thallium indium bismuth bromide (Tl2InBiBr6) (R3), neutral bromine interstitial, 30 atoms per supercell, pure elements as reference by r2SCAN meta-GGA (remark: doubtful: it includes the strain energy of another functional's geometry) → E_f -0.7 eV
LuCuAs2 (P4/nmm) by r²SCAN+SOC → mean density of states in a window of roughly ±0.2 eV centred on E_F 0.192 states/eV per atom
gallium bismuth sulfide (GaBiS2) (R-3m) by MS1 → calculated electronic band gap 0.0 eV
potassium lead oxide (K2Pb2O3) (I2_13), neutral potassium-site vacancy, 28 atoms per supercell, pure elements as reference by HSE06 hybrid DFT (remark: doubtful: it includes the strain energy of another functional's geometry) → E_f 3.3 eV